## CuW₂ (space group Fmmm, #69)
r2SCAN-L results
N(E) within ~0.2 eV of EF: 0.628 states/eV per atom
mean carrier speed at the Fermi energy: 5.313 10⁵ m/s

## B₅NP₃Sb (space group R3m, #160)
AM05 results
calculated electronic band gap: 0.00 eV

## Ag5Sn (space group C2)
DFT-HSE06 results
formation energy from the elements: -0.01 eV/atom

## GaAl2As3 (space group I-4m2), at 1 GPa
DFT-PBEsol results
minimum optical phonon frequency ω_min at the Γ point (imaginary modes negative): 75.67 1/cm
average lattice thermal conductivity at 300 K: 36.20 W m-1 K-1
lattice thermal conductivity κ⊥ (normal to c) at 300 K: 40.00 W m-1 K-1
isotropic average of the lattice thermal conductivity tensor at 300 K in the absence of isotopic disorder: 36.51 W m-1 K-1